beta-LiPb; PBEsol; a-axis lattice constant 3.507 Å; crystal density 8.245 g/cm^3; nearest-neighbor distance averaged over all atoms 3.037 Å; minimum distance between any two atoms 3.037 Å [measured: a = 3.529 Å (β, CsCl type, high-temperature form)]
Sn2W2S4Te3Se [P3m1]; rVV10; density of electronic states g(E) within roughly 0.4 eV on either side of the Fermi level 0.369 states/eV per atom